Calculated properties

Task: estimate the PET-OMat-S+D3(BJ) (machine-learned potential) result for HfZr2S5Se (P3m1).
Answer: lowest zone-centre optic mode frequency (negative when imaginary) 26.12 cm-1

Q: What does PBE+D3(BJ) give for HfSSe (P2/m) (+0.5% uniaxial strain along [001])?
A: The lowest zone-centre optic mode frequency (negative when imaginary) is 57.66 cm-1.

Task: estimate the DFT (PBE) result for CaCdAsBr (Pmm2).
Answer: lowest zone-centre optic mode frequency (negative when imaginary) 29.62 cm-1, mean electronic dielectric constant ε∞ 5.705 and long-wavelength index of refraction (isotropic average) 2.389

Q: What does EAM (force field) give for TiCoAgAl (P4mm) (-3.6% biaxial strain in the (001) plane, other dimensions held) (remark: doubtful: it relaxed to a cell whose proportions differ from the given one's by over 8%)?
A: The lowest zone-centre optic mode frequency (negative when imaginary) is 101.6 cm-1.

Task: estimate the PBEsol+D3(BJ) result for Na2LiF3 (P-3m1) (biaxial ε∥ = +2%, (0001) plane).
Answer: lowest zone-centre optic mode frequency (negative when imaginary) 153.5 cm-1

Q: What does DFT (PBEsol) give for a 2D form of zirconium chloronitride (ZrNCl) (uniaxial ΔL/L0 = +1.5% along the in-plane direction orthogonal to a shortest lattice vector)?
A: The lowest zone-centre optic mode frequency (negative when imaginary) is 121.2 cm-1.

Task: estimate the revPBE+D3(BJ) result for LaHg2 (P6/mmm).
Answer: lowest zone-centre optic mode frequency (negative when imaginary) 45.20 cm-1

Task: estimate the DFT (r2SCAN) result for D022 tantalum trialuminide.
Answer: lowest zone-centre optic mode frequency (negative when imaginary) 164.3 cm-1

Q: What does MEAM (force field) give for 2H-carborundum?
A: The lowest zone-centre optic mode frequency (negative when imaginary) is 256.8 cm-1.

Task: estimate the MEAM (force field) result for B2 PtAl (Pm-3m) ((001) plane strained biaxially by +1.5%, remaining dimensions unchanged).
Answer: lowest zone-centre optic mode frequency (negative when imaginary) 333.0 cm-1

Task: estimate the DFT (PBEsol) result for Cu2InGaO4 (P-3m1) (+0.5% uniaxial strain parallel to [0001]).
Answer: lowest zone-centre optic mode frequency (negative when imaginary) 43.42 cm-1

Q: What does PET-OMat-S (machine-learned potential) give for CdAl11 (Amm2)?
A: The lowest zone-centre optic mode frequency (negative when imaginary) is 47.55 cm-1.

Task: estimate the PET-OMat-S (machine-learned potential) result for Fe2Ga3Al3 (P2/m).
Answer: lowest zone-centre optic mode frequency (negative when imaginary) 72.89 cm-1

Task: estimate the DFT (PBEsol) result for CdZn3SO3 (Pm) (-0.75% biaxial strain in the (001) plane).
Answer: lowest zone-centre optic mode frequency (negative when imaginary) 42.37 cm-1

Q: What does DFT (PBEsol) give for SrMgS2 (P4/mmm)?
A: The lowest zone-centre optic mode frequency (negative when imaginary) is -79.62 cm-1.

Q: What does DFT (PBE) give for In2AlGaP3As (Pmm2)?
A: The lowest zone-centre optic mode frequency (negative when imaginary) is 64.23 cm-1.

Task: estimate the optB88-vdW result for WMo2 (P-3m1).
Answer: lowest zone-centre optic mode frequency (negative when imaginary) 170.8 cm-1

Task: estimate the bond-order (force field) result for cubic cadmium(II) selenide (F-43m) (-3% uniaxial strain parallel to [001]).
Answer: lowest zone-centre optic mode frequency (negative when imaginary) 226.6 cm-1

Q: What does DFT (PBE) give for Mg4SeTe3 (P3m1)?
A: The lowest zone-centre optic mode frequency (negative when imaginary) is 31.43 cm-1 and the mean electronic dielectric constant ε∞ is 5.353.

Task: estimate the PBE+D3 result for InGaSe2 (P-6m2).
Answer: lowest zone-centre optic mode frequency (negative when imaginary) -41.58 cm-1

Task: estimate the PET-OMat-S (machine-learned potential) result for TiNb2N3 (P4/mmm).
Answer: lowest zone-centre optic mode frequency (negative when imaginary) -184.3 cm-1

Q: What does PET-OMat-S (machine-learned potential) give for a sheet of CoI2?
A: The lowest zone-centre optic mode frequency (negative when imaginary) is 54.45 cm-1.

Q: What does DFT (PBEsol) give for LaYAl2O6 (P4/mmm) (+1.6% uniaxial strain along [001])?
A: The lowest zone-centre optic mode frequency (negative when imaginary) is -171.3 cm-1.

Task: estimate the DFT (r2SCAN) result for silver metasilicate (Ag2SiO3) (Pmmn).
Answer: lowest zone-centre optic mode frequency (negative when imaginary) 40.08 cm-1

Q: What does MACE-MPA-0 (machine-learned potential) give for IrNiGeSi (Pmc21)?
A: The lowest zone-centre optic mode frequency (negative when imaginary) is 88.54 cm-1.

Q: What does PET-OMat-S (machine-learned potential) give for TiBiCo2O6 (R3)?
A: The lowest zone-centre optic mode frequency (negative when imaginary) is 115.2 cm-1.

Task: estimate the DFT (LDA) result for SrZrN2 (R-3m).
Answer: lowest zone-centre optic mode frequency (negative when imaginary) 104.8 cm-1

Q: What does DFT (r2SCAN) give for TiAu2 (I4/mmm)?
A: The lowest zone-centre optic mode frequency (negative when imaginary) is 116.0 cm-1.

When KNbO3 (Amm2) is measured, the electronic permittivity is 4.69.
Task: estimate the DFT (PBEsol) result for KNbO3 (P4mm).
Answer: lowest zone-centre optic mode frequency (negative when imaginary) -115.3 cm-1 and mean electronic dielectric constant ε∞ 5.803

Task: estimate the AM05 result for L10 FeNi (P4/mmm) (+1% biaxial strain in the (001) plane).
Answer: lowest zone-centre optic mode frequency (negative when imaginary) 206.4 cm-1

Task: estimate the PBEsol+D3 result for Cd2SSe (P-4m2) (-2% uniaxial strain along [100]).
Answer: lowest zone-centre optic mode frequency (negative when imaginary) 37.18 cm-1

Task: estimate the DFT (PBE) result for tungsten triselenide (WSe3) (Pm-3m).
Answer: lowest zone-centre optic mode frequency (negative when imaginary) -50.98 cm-1